Relaxed structures from a DFT study of these cases:
- WF6 adsorbed on a full inhibitor layer of (dimethylamino)trimethylsilane (bound by SiMe3(NMe2) → SiC5H14N* + ½ H2; 2.0 per nm²) on bare W(110)
- the reaction WF6 → WF5* + F* at a full inhibitor layer of (dimethylamino)trimethylsilane (bound by SiMe3(NMe2) → SiC5H14N* + ½ H2; 2.0 per nm²) on bare W(110)
- the reaction WF6 → WF6* (between the inhibitors) at a full inhibitor layer of (dimethylamino)trimethylsilane (bound by SiMe3(NMe2) → SiC5H14N* + ½ H2; 2.0 per nm²) on bare W(110)
- the reaction [C5H14NSi]* + WF6 → F* + [C5H14NSi]WF5* at a full inhibitor layer of (dimethylamino)trimethylsilane (bound by SiMe3(NMe2) → SiC5H14N* + ½ H2; 2.0 per nm²) on bare W(110)
- WF6 adsorbed on a full inhibitor layer of (dimethylamino)trimethylsilane (bound by SiMe3(NMe2) → SiC5H14N* + ½ H2; 2.0 per nm²), less one molecule per cell, on bare W(110)
- the reaction WF6 → WF5* + F* at a full inhibitor layer of (dimethylamino)trimethylsilane (bound by SiMe3(NMe2) → SiC5H14N* + ½ H2; 2.0 per nm²), less one molecule per cell, on bare W(110)

They can include metastable forms and reference structures, such as a clean host or a free molecule. Learned potentials proposed many of the starting structures, and made any amorphous part.

A slab (C10F6H28N2Si2W85), relaxed in r2SCAN+rVV10 with the first 42 atoms held:
133
Lattice="12.9382 0 0 -5.9863 11.47 0 0 0 25" pbc="T T F"
W 3.862 0.273 6
W 11.586 0.819 6
W 6.373 1.365 6
W 1.159 1.912 6
W 8.883 2.458 6
W 3.669 3.004 6
W -1.545 3.55 6
W 6.179 4.096 6
W 0.965 4.643 6
W 8.69 5.189 6
W 3.476 5.735 6
W -1.738 6.281 6
W 5.986 6.827 6
W 0.772 7.374 6
W 8.497 7.92 6
W 3.283 8.466 6
W -1.931 9.012 6
W 5.793 9.558 6
W 0.579 10.104 6
W -4.635 10.651 6
W 3.09 11.197 6
W 0 0 8.235
W 7.724 0.546 8.235
W 2.51 1.092 8.235
W 10.235 1.639 8.235
W 5.021 2.185 8.235
W -0.193 2.731 8.235
W 7.531 3.277 8.235
W 2.317 3.823 8.235
W 10.042 4.37 8.235
W 4.828 4.916 8.235
W -0.386 5.462 8.235
W 7.338 6.008 8.235
W 2.124 6.554 8.235
W -3.09 7.101 8.235
W 4.635 7.647 8.235
W -0.579 8.193 8.235
W 7.145 8.739 8.235
W 1.931 9.285 8.235
W -3.283 9.832 8.235
W 4.441 10.378 8.235
W -0.772 10.924 8.235
W 3.855 0.255 10.48
W 11.584 0.813 10.474
W 6.366 1.381 10.457
W 1.152 1.896 10.479
W 8.886 2.46 10.488
W 3.662 2.99 10.472
W -1.536 3.548 10.466
W 6.184 4.114 10.473
W 0.966 4.645 10.468
W 8.686 5.184 10.481
W 3.473 5.731 10.465
W -1.744 6.269 10.468
W 5.982 6.829 10.463
W 0.779 7.389 10.484
W 8.496 7.922 10.489
W 3.281 8.465 10.472
W -1.935 9.016 10.464
W 5.815 9.566 10.46
W 0.581 10.111 10.487
W -4.621 10.668 10.482
W 3.073 11.185 10.468
W 10.259 1.637 12.613
W 5.078 2.186 12.579
W -0.212 2.758 12.606
W 2.307 3.851 12.602
W 4.813 4.92 12.615
W -0.395 5.452 12.613
W 2.124 6.546 12.634
W -3.09 7.058 12.596
W 4.59 7.657 12.599
W -0.59 8.181 12.602
W 7.119 8.756 12.582
W 4.397 10.345 12.585
W -0.741 10.922 12.593
W 7.762 0.517 12.654
W 7.558 3.256 12.662
W 10.004 4.358 12.732
W 7.308 6.045 12.729
W 0.011 0.043 12.776
W 2.489 1.056 12.782
W 1.87 9.227 12.813
W -3.261 9.838 12.773
C 9.403 0.244 14.298
H 4.144 10.826 14.506
C 8.937 3.774 14.634
F 2.85 1.647 14.723
H 7.889 3.325 14.708
H 9.993 1.061 14.79
F -3.256 9.537 14.805
F 6.636 11.416 14.795
H -2.673 7.214 15.002
H 5.097 5.796 15.105
N 7.195 6.079 15.075
H 9.516 3.023 15.185
H 6.211 7.952 15.222
H 7.984 8.05 15.234
N 1.823 9.36 15.169
W -4.227 11.377 15.227
H -0.293 9.67 15.331
H 5.847 0.545 15.414
H 6.032 4.312 15.386
H 2.528 7.385 15.45
H 0.24 7.977 15.416
H 3.795 8.621 15.479
C 5.994 5.381 15.595
C 7.13 7.473 15.58
Si 2.222 11.089 15.639
Si 8.709 5.286 15.702
C 0.48 9.004 15.714
C -2.852 6.535 15.848
C 2.775 8.396 15.79
H -1.913 5.996 16.005
C 6.689 0.595 16.103
H 6.982 1.647 16.175
F 1.046 1.272 16.286
F -5.046 10.067 16.332
F -2.678 11.333 16.292
H 5.888 5.538 16.675
H -3.036 7.179 16.714
H 7.122 7.501 16.677
H 0.484 9.055 16.811
H 2.705 8.431 16.882
H 6.348 0.276 17.093
H 4.244 10.597 17.054
C 3.264 11.058 17.195
H 9.422 0.625 17.5
H 7.657 3.916 17.53
C 8.397 4.716 17.464
H 9.336 4.33 17.87
H 2.76 10.56 18.027
H 8.077 5.531 18.118

A slab (C10F6H28N2Si2W85), relaxed in r2SCAN+rVV10 with the first 42 atoms held:
133
Lattice="12.9382 0 0 -5.9863 11.47 0 0 0 25" pbc="T T F"
W 3.862 0.273 6
W 11.586 0.819 6
W 6.373 1.365 6
W 1.159 1.912 6
W 8.883 2.458 6
W 3.669 3.004 6
W -1.545 3.55 6
W 6.179 4.096 6
W 0.965 4.643 6
W 8.69 5.189 6
W 3.476 5.735 6
W -1.738 6.281 6
W 5.986 6.827 6
W 0.772 7.374 6
W 8.497 7.92 6
W 3.283 8.466 6
W -1.931 9.012 6
W 5.793 9.558 6
W 0.579 10.104 6
W -4.635 10.651 6
W 3.09 11.197 6
W 0 0 8.235
W 7.724 0.546 8.235
W 2.51 1.092 8.235
W 10.235 1.639 8.235
W 5.021 2.185 8.235
W -0.193 2.731 8.235
W 7.531 3.277 8.235
W 2.317 3.823 8.235
W 10.042 4.37 8.235
W 4.828 4.916 8.235
W -0.386 5.462 8.235
W 7.338 6.008 8.235
W 2.124 6.554 8.235
W -3.09 7.101 8.235
W 4.635 7.647 8.235
W -0.579 8.193 8.235
W 7.145 8.739 8.235
W 1.931 9.285 8.235
W -3.283 9.832 8.235
W 4.441 10.378 8.235
W -0.772 10.924 8.235
W -1.557 3.595 10.448
W -1.752 6.283 10.446
W 3.897 0.257 10.456
W 11.597 0.835 10.476
W 6.367 1.363 10.472
W 1.17 1.91 10.47
W 8.861 2.458 10.468
W 3.665 2.984 10.485
W 6.173 4.112 10.477
W 0.951 4.619 10.479
W 8.674 5.194 10.477
W 3.46 5.711 10.481
W 5.975 6.832 10.466
W 0.771 7.356 10.484
W 8.477 7.91 10.473
W 3.289 8.467 10.466
W -1.922 9.018 10.464
W 5.805 9.568 10.468
W 0.598 10.112 10.501
W -4.621 10.668 10.475
W 3.091 11.183 10.49
W 10.232 1.639 12.592
W 5.103 2.185 12.606
W -0.275 2.787 12.641
W 7.561 3.258 12.648
W 9.985 4.415 12.636
W 4.819 4.903 12.62
W 2.146 6.515 12.583
W -3.116 7.086 12.618
W 4.609 7.67 12.599
W -0.598 8.166 12.571
W 7.12 8.758 12.618
W -3.299 9.775 12.575
W 4.425 10.373 12.635
W 0.061 0.038 12.721
W 2.613 1.04 12.674
W 7.295 6.057 12.736
W -0.758 10.913 12.718
W 7.721 0.496 12.752
W 2.304 3.756 12.751
W -0.412 5.484 12.819
W 1.912 9.186 12.791
C 9.534 0.372 14.127
H 3.974 10.847 14.504
C 9.009 3.758 14.577
H -1.772 10.54 14.573
W 1.111 1.927 14.697
H 8.024 3.189 14.688
F -0.336 5.437 14.728
F -0.654 2.814 14.844
F 0.101 0.2 14.894
F 2.78 0.892 14.896
F 2.158 3.617 14.933
H -0.291 8.131 14.928
Si 0.901 10.865 14.932
H -2.857 7.303 15.011
H 9.599 0.943 15.059
H 9.684 3.058 15.09
H 5.079 5.609 15.054
N 7.164 6.009 15.079
N 1.596 9.144 15.065
H 6.098 4.175 15.334
H 6.039 7.779 15.348
H 7.794 8.038 15.258
C -0.96 10.705 15.328
H 1.088 7.115 15.379
C 0.648 8.106 15.503
C 5.991 5.236 15.557
C 7.014 7.376 15.642
Si 8.711 5.239 15.676
H 3.225 7.996 15.745
H 4.731 0.151 15.838
C -2.946 6.58 15.842
H 3.522 9.736 15.788
C 2.772 8.971 15.949
H -1.962 6.124 15.964
H -1.096 9.858 16.003
C 7.398 0.28 16.526
H 7.077 1.323 16.453
F 1.077 1.943 16.636
H 5.847 5.371 16.635
H 0.38 8.243 16.56
H 8.469 0.269 16.724
H -3.175 7.176 16.732
H 7.068 7.359 16.738
H 2.46 9.01 16.999
C 8.421 4.617 17.422
H 0.897 11.304 17.382
H 7.721 3.781 17.466
H 9.378 4.261 17.816
H 8.065 5.398 18.1

A slab (C10F6H28N2Si2W85), relaxed in r2SCAN+rVV10 with the first 42 atoms held:
133
Lattice="12.9382 0 0 -5.9863 11.47 0 0 0 25" pbc="T T F"
W 3.862 0.273 6
W 11.586 0.819 6
W 6.373 1.365 6
W 1.159 1.912 6
W 8.883 2.458 6
W 3.669 3.004 6
W -1.545 3.55 6
W 6.179 4.096 6
W 0.965 4.643 6
W 8.69 5.189 6
W 3.476 5.735 6
W -1.738 6.281 6
W 5.986 6.827 6
W 0.772 7.374 6
W 8.497 7.92 6
W 3.283 8.466 6
W -1.931 9.012 6
W 5.793 9.558 6
W 0.579 10.104 6
W -4.635 10.651 6
W 3.09 11.197 6
W 0 0 8.235
W 7.724 0.546 8.235
W 2.51 1.092 8.235
W 10.235 1.639 8.235
W 5.021 2.185 8.235
W -0.193 2.731 8.235
W 7.531 3.277 8.235
W 2.317 3.823 8.235
W 10.042 4.37 8.235
W 4.828 4.916 8.235
W -0.386 5.462 8.235
W 7.338 6.008 8.235
W 2.124 6.554 8.235
W -3.09 7.101 8.235
W 4.635 7.647 8.235
W -0.579 8.193 8.235
W 7.145 8.739 8.235
W 1.931 9.285 8.235
W -3.283 9.832 8.235
W 4.441 10.378 8.235
W -0.772 10.924 8.235
W 3.694 2.98 10.442
W -1.77 6.283 10.449
W 5.799 9.564 10.449
W 3.875 0.264 10.461
W 11.592 0.83 10.486
W 6.377 1.369 10.451
W 1.173 1.923 10.503
W 8.887 2.46 10.479
W -1.531 3.575 10.474
W 6.188 4.111 10.469
W 0.964 4.644 10.468
W 8.677 5.185 10.474
W 3.458 5.713 10.487
W 5.967 6.831 10.467
W 0.768 7.368 10.506
W 8.477 7.911 10.464
W 3.269 8.455 10.503
W -1.933 9.019 10.464
W 0.592 10.1 10.487
W -4.636 10.67 10.488
W 3.08 11.18 10.474
W 10.256 1.66 12.594
W 5.069 2.15 12.566
W 4.856 4.909 12.608
W -3.136 7.097 12.594
W 4.596 7.671 12.588
W -0.598 8.24 12.614
W 7.135 8.778 12.608
W -3.257 9.769 12.599
W 4.456 10.389 12.627
W -0.747 10.923 12.621
W 7.77 0.513 12.65
W 2.552 1.054 12.68
W -0.221 2.808 12.702
W 7.552 3.244 12.661
W 2.414 3.732 12.663
W 9.93 4.383 12.699
W -0.503 5.518 12.677
W 7.293 6.075 12.718
W -5.964 11.442 12.686
W 2.098 6.472 12.751
W 1.879 9.226 12.829
C 9.368 0.351 14.295
F 1.296 0.559 14.305
H 4.126 10.969 14.545
H 7.928 3.226 14.723
C 8.9 3.822 14.654
W 0.946 4.542 14.686
H 9.914 1.201 14.778
F -0.129 2.871 14.892
F 2.672 3.571 14.874
H 4.93 5.641 14.87
F -0.69 5.653 14.881
F 2.027 6.213 14.93
N 7.012 6.03 15.066
H 9.58 3.142 15.184
H 5.929 4.195 15.242
H -2.862 7.187 15.221
H 5.887 7.807 15.246
N 2.004 9.432 15.221
H 5.611 0.202 15.28
H 7.643 8.048 15.302
C 5.805 5.258 15.444
H -0.112 9.333 15.426
H 3.226 7.718 15.504
C 6.828 7.393 15.619
H 4.099 9.249 15.568
Si 2.119 11.209 15.587
H 0.736 7.798 15.696
Si 8.508 5.259 15.772
C 3.174 8.747 15.846
C 6.429 0.493 15.943
H 6.505 1.582 15.876
C 0.776 8.872 15.86
C -3.162 6.581 16.086
H 5.553 5.398 16.501
H -2.254 6.111 16.467
F 0.926 4.543 16.633
H 6.788 7.372 16.717
H -3.537 7.265 16.852
H 3.077 8.753 16.937
H 0.789 9.056 16.942
H 6.157 0.235 16.973
H 4.07 11.174 17.192
C 3.019 11.466 17.216
H 8.967 1.065 17.449
H 7.355 3.751 17.422
C 8.063 4.582 17.467
H 8.979 4.209 17.937
H 2.533 10.944 18.044
H 7.65 5.342 18.135
